* fcc Ir(111) / Si-terminated fluorite CoSi2(111) junction, bottom-to-top order, 13:7 surface-cell match, maximum strain 0.7%, 5° twist between close-packed rows of successive crystals: r2SCAN (remark: an idealized interface) net Bader charge per area of the lower Ir -6.6 e/nm², net Bader charge per area of the upper CoSi2 6.6 e/nm²